First-principles data

* O vacancy with added H and F near the interface of Al2O3 on GaN(0001), interface 1 between GaN (Ga face, (0001)) and amorphous Al2O3, 0.8 Å into the Al2O3: HSE06 (remark: one site in one model; a lower structure may be missing; not checked against measurements) passivation reaction energy (negative = exothermic) with H2 and F2 molecules as reservoirs, EF at mid-gap of GaN -5.18 eV, passivation reaction energy (negative if exothermic) from HF (Fermi level at mid-gap of GaN) -2.28 eV
* O vacancy with added H and F near the interface of HfO2/SiO2 on Si0.75Ge0.25(001) strained to Si, 0.1 Å from SiO2/Si0.75Ge0.25 interface 1 on the upper (001) face of Si0.75Ge0.25, within the amorphous SiO2: HISS (remark: one site in one model; not checked against measurements) passivation reaction energy (negative = exothermic) with H2 and F2 molecules as reservoirs, EF at mid-gap of Si0.75Ge0.25 -4.40 eV, passivation reaction energy (negative if exothermic) from HF (Fermi level at mid-gap of Si0.75Ge0.25) -1.36 eV
* O vacancy with added H and F near the interface of monoclinic HfO2(001) on amorphous SiO2, located in the monoclinic-phase HfO2, 0.7 Å off interface #1: HSE06 (remark: one site in one model; not checked against measurements) passivation reaction energy (negative if exothermic) exchanging atoms with H2 molecules and F2 molecules (Fermi level at mid-gap of monoclinic HfO2) -5.10 eV, passivation reaction energy (negative if exothermic) from HF (Fermi level at mid-gap of monoclinic HfO2) -2.19 eV